Computed values

rhombohedral Ga₇AsP₃Sb₃ (R3) / PBE / shear modulus (Hill average): 38.54 GPa / Young's modulus (Hill average): 94.81 GPa / elastic constant C11: 115.5 GPa / elastic constant C12: 33.04 GPa / elastic constant C13: 26.46 GPa / elastic constant C33: 123.9 GPa